First-principles data

crystal, case, theory, remark, slope of the defect formation energy versus biaxial strain in the (001) plane (tensile positive) for charge state 0 [meV/%], "minimum ∂E_form/∂ε over orientations, uniaxial tension along [100] with lateral relaxation, charge state 0 [meV/%]", "strain sensitivity of the defect formation energy under [100] uniaxial tensile stress, signed maximum over orientations (q = 0) [meV/%]"
corundum (Al2O3), "Al-site vacancy adjacent to a C atom occupying an Al lattice site, global-minimum configuration found for each charge state", hybrid DFT (HSE06), the spin is unsure; the supercell may bias an open shell's anisotropy; not checked against measurements, 31, 1, 26